Formula; Space group; Theory; Result
Sc2MgPt2; P4/mbm; r2SCAN meta-GGA; "interband imaginary permittivity ε″ at 0.5 eV 85; interband imaginary permittivity ε″ at 0.75 eV 49; interband imaginary permittivity ε″ at 1 eV 38; interband imaginary permittivity ε″ at 1.25 eV 26; interband imaginary permittivity ε″ at 1.5 eV 19; interband imaginary permittivity ε″ at 2 eV 12"
cubic Cd4Li3RbF12; Im-3, no. 204; r2SCAN meta-GGA; volume per atom 13.5 Å^3/atom